## rubidium indium neptunium chloride RbIn₂NpCl₆ [R3]
r2SCAN+rVV10 results
formation energy per atom: -1.8 eV/atom

## BaPd2Al9 [P6/mmm]
DFT-r2SCAN results
formation energy per atom: -0.4 eV/atom

## Pu₂Si₂O₇ [C2/m]
r2SCAN+U results
formation energy per atom: -3.4 eV/atom

## sodium lanthanum protactinium selenide Na₂LaPaSe₄ [P2/m]
r2SCAN+rVV10 results
formation energy per atom: -1.7 eV/atom

## Mg6Au5Ge [Cmmm]
DFT-r2SCAN results
formation energy per atom: -0.5 eV/atom

## K2CaI2Br2 [Immm]
r2SCAN+rVV10 results
formation energy per atom: -1.9 eV/atom

## TaCoIrCu intermetallic [F-43m]
DFT-r2SCAN results
formation energy per atom: -0.3 eV/atom

## AsHSe₂ [P-1]
r2SCAN+rVV10 results
formation energy per atom: 0.0 eV/atom

## VSb(SeO3)4 [P21/c]
DFT-r2SCAN results
formation energy per atom: -1.2 eV/atom

## Nb5V [Cmmm]
DFT-r2SCAN results
formation energy per atom: 0.0 eV/atom

## La₂CuAu₃Ga₄ intermetallic [P-4m2]
DFT-r2SCAN results
formation energy per atom: -0.7 eV/atom

## AcKSeS [R3m]
r2SCAN+rVV10 results
formation energy per atom: -2.1 eV/atom